- Pb2InSbO6 [R3]: DD-r2SCANH with spin-orbit coupling difference between the lowest direct and fundamental band gaps (E_dir − Eg) in DD-r2SCANH 0.83 eV
- Rb₅LaO₄ [Pmmn, orthorhombic]: DD-r2SCANH with spin-orbit coupling difference between the lowest direct and fundamental band gaps (E_dir − Eg) in DD-r2SCANH 0.00 eV
- BaICl [Pnma]: DD-r2SCANH with spin-orbit coupling difference between the lowest direct and fundamental band gaps (E_dir − Eg) in DD-r2SCANH 0.00 eV
- double perovskite Ba₂ScSbO₆: DD-r2SCANH with spin-orbit coupling difference between the lowest direct and fundamental band gaps (E_dir − Eg) in DD-r2SCANH 0.06 eV
- RbWOCl5 [P1]: DD-r2SCANH with spin-orbit coupling difference between the lowest direct and fundamental band gaps (E_dir − Eg) in DD-r2SCANH 0.11 eV
- ramsdellite TiO2 [Pnma]: DD-r2SCANH difference between the lowest direct and fundamental band gaps (E_dir − Eg) in DD-r2SCANH 0.14 eV
- vacancy-ordered double perovskite cesium hexaiodozirconate: DD-r2SCANH with spin-orbit coupling difference between the lowest direct and fundamental band gaps (E_dir − Eg) in DD-r2SCANH 0.00 eV
- CsSiPTe [Cc, monoclinic]: DD-r2SCANH with spin-orbit coupling difference between the lowest direct and fundamental band gaps (E_dir − Eg) in DD-r2SCANH 0.13 eV
- RbF₂ [I4/mmm, tetragonal]: DD-r2SCANH with spin-orbit coupling difference between the lowest direct and fundamental band gaps (E_dir − Eg) in DD-r2SCANH 0.00 eV
- chalcopyrite magnesium silicon diphosphide [I-42d, tetragonal]: DD-r2SCANH difference between the lowest direct and fundamental band gaps (E_dir − Eg) in DD-r2SCANH 0.00 eV
- Rb2Sn2O3 [R-3m]: DD-r2SCANH with spin-orbit coupling difference between the lowest direct and fundamental band gaps (E_dir − Eg) in DD-r2SCANH 0.00 eV
- Cu₂O₂S [I-4, tetragonal]: DD-r2SCANH with spin-orbit coupling difference between the lowest direct and fundamental band gaps (E_dir − Eg) in DD-r2SCANH 0.00 eV
- Sn₃Te₂Br₂ [R-3m, rhombohedral]: DD-r2SCANH with spin-orbit coupling difference between the lowest direct and fundamental band gaps (E_dir − Eg) in DD-r2SCANH 0.00 eV
- orthorhombic barium diiodide: DD-r2SCANH with spin-orbit coupling difference between the lowest direct and fundamental band gaps (E_dir − Eg) in DD-r2SCANH 0.00 eV
- Pb2ZrTiO6 [I4mm]: DD-r2SCANH with spin-orbit coupling difference between the lowest direct and fundamental band gaps (E_dir − Eg) in DD-r2SCANH 0.54 eV
- Li4MoO5 [P-1]: DD-r2SCANH with spin-orbit coupling difference between the lowest direct and fundamental band gaps (E_dir − Eg) in DD-r2SCANH 0.06 eV
- Cs₂AgRhF₆ [Fm-3m, cubic]: DD-r2SCANH with spin-orbit coupling difference between the lowest direct and fundamental band gaps (E_dir − Eg) in DD-r2SCANH 0.13 eV
- RbBaScBr₆ [P2₁, monoclinic]: DD-r2SCANH with spin-orbit coupling difference between the lowest direct and fundamental band gaps (E_dir − Eg) in DD-r2SCANH 0.00 eV
- hexagonal YGaO3 [P63cm]: DD-r2SCANH with spin-orbit coupling difference between the lowest direct and fundamental band gaps (E_dir − Eg) in DD-r2SCANH 0.03 eV
- Pb₂BrCl₃ [Pn-3m, cubic]: DD-r2SCANH with spin-orbit coupling difference between the lowest direct and fundamental band gaps (E_dir − Eg) in DD-r2SCANH 0.38 eV
- Cd(OH)Cl [P63mc]: DD-r2SCANH with spin-orbit coupling difference between the lowest direct and fundamental band gaps (E_dir − Eg) in DD-r2SCANH 0.00 eV
- In₃AsSe₃ [Pmm2, orthorhombic]: DD-r2SCANH with spin-orbit coupling difference between the lowest direct and fundamental band gaps (E_dir − Eg) in DD-r2SCANH 0.00 eV
- SrAlSiN₃ [Cc, monoclinic]: DD-r2SCANH with spin-orbit coupling difference between the lowest direct and fundamental band gaps (E_dir − Eg) in DD-r2SCANH 0.10 eV
- 2H-tungsten(IV) selenide: DD-r2SCANH with spin-orbit coupling difference between the lowest direct and fundamental band gaps (E_dir − Eg) in DD-r2SCANH 0.29 eV